r2SCAN meta-GGA predicts that the (100) facet of Pt8Ti [I4/mmm, No. 139] (film 16.6 angstroms in thickness) has a work function of 5.21 eV.

MS-B86bl gives the (100) surface of CaPd2InGa [P4/nmm] (8.7 Å film) a work function of 3.71 eV.

vdW-DF3-opt2 predicts that the (11-20) surface of RhAuSn2 [P-3m1] (10.4 Å film) has a work function of 4.76 eV.

TM gives the (010) facet of Ir2Si [Pnma, No. 62] (film 8.0 angstroms in thickness) a work function of 5.07 eV.

DFT (PBEsol) gives the (001) facet of HT-PtTiGe (film 7.5 angstroms in thickness) a work function of 4.36 eV.

r²SCAN+SOC gives the (101) surface of VMo2B2 [P4/mbm] (9.6 Å film) a work function of 3.90 eV.

DFT (PBEsol) predicts that the (001) facet of Ti4C2O [C2/m, No. 12] (film 4.6 angstroms in thickness) has a work function of 4.63 eV.

PBEsol+D3(BJ) gives I on the Se site (I_Se) (site 1 of 7) in a sheet of ordered In0.25Ga0.75Se0.875S0.125 (1 in every 14 substituted) (remark: doubtful) a work function of 4.19 eV.

r2SCAN meta-GGA gives the (10-10) surface of Al5Si [P-62m] (12.7 Å film) a work function of 4.26 eV.

DFT (PBEsol) predicts that the (101) surface of Rh2PdZn3 [P4/mmm] (11.3 Å film) has a work function of 4.37 eV.

HSE06 hybrid DFT gives the (001) facet of Sc2As [P4/nmm, No. 129] (film 14.8 angstroms in thickness) a work function of 2.44 eV.

HSE06+D3(BJ) gives a sheet of Zr2TaSe6 [C2/m] (2 layers) a work function of 5.02 eV.

DFT (PBEsol) predicts that the (001) facet of In4Cu [P4/nbm, No. 125] (film 5.8 angstroms in thickness) has a work function of 4.10 eV.

r2SCAN meta-GGA gives the (101) facet of Zn5Ag4Pd [P4/mmm, No. 123] (film 9.1 angstroms in thickness) a work function of 4.09 eV.

DFT (PBEsol) gives the (101) facet of CoSc4 [I4/m, No. 87] (film 5.9 angstroms in thickness) a work function of 3.42 eV.

SOGGA gives the (100) facet of AgPdF4 [C2/m, No. 12] (film 3.6 angstroms in thickness) a work function of 6.19 eV.

r2SCAN meta-GGA gives the (10-10) facet of ZnPt2Ge2 [P-3m1, No. 164] (film 11.2 angstroms in thickness) a work function of 4.81 eV.

HISS gives the (110) facet of fcc ruthenium monohydride (film 8.4 angstroms in thickness) a work function of 4.07 eV.

HSE06 hybrid DFT predicts that the (100) facet of Zn3Ag2Au6 [C2/m, No. 12] (film 13.9 angstroms in thickness) has a work function of 4.57 eV.

DFT (PBEsol) predicts that the (10-11) surface of Ta7Cr6 [R-3m] (8.4 Å film) has a work function of 4.21 eV.

r²SCAN+D3(BJ) predicts that the (10-10) facet of Ga3PdMg2 [P63/mmc, No. 194] (film 9.0 angstroms in thickness) has a work function of 3.87 eV.

DFT (PBEsol) predicts that the (10-10) facet of SnIn2Rh2 [P-3m1, No. 164] (film 11.5 angstroms in thickness) has a work function of 4.52 eV.

optB88-vdW predicts that the (110) surface of Cr5Ir [P4/mmm] (8.0 Å film) (remark: doubtful) has a work function of 4.90 eV.

r2SCAN meta-GGA gives a (100)-cut slab of MoV6 (around 9 Å thick, {332} surface in the parent cubic setting, substitutional Ti on the outermost V sites) a work function of 3.47 eV.